Simulation summary

Crystal & Space group & Case & Functional & Remark & Result \\
\hline
La$_2$NiY (110) surface & P4mm, no. 99 & 9.8 Å slab & HSE06 hybrid DFT & doubtful & electronic density of states near the Fermi level (within about 0.2 eV) 0.837 states/eV per atom \\
IrMn$_5$ & P-62m, no. 189 & nickel substitutional on manganese (next to 2 Ir and 10 Mn), substituted fraction x = 1/30 & r2SCAN meta-GGA & - & electronic density of states near the Fermi level (within about 0.4 eV) 1.166 states/eV per atom \\
CdTe$_4$Zn$_3$ & P-4m2, no. 115 & neutral cadmium-site vacancy, 32-atom supercell, elemental reference states & PET-OMat-S+D3(BJ) (machine-learned potential) & - & E$_f$ 1.91 eV \\
BaLaTe$_2$ & R-3m, no. 166 & - & r2SCAN meta-GGA & - & a-axis lattice constant 4.723 angstrom; cell length c 23.82 angstrom; volumetric mass density 5.753 g/cm3; avg. NN distance r$_{NN}$ 3.329 angstrom; minimum nearest-neighbour distance 3.283 angstrom \\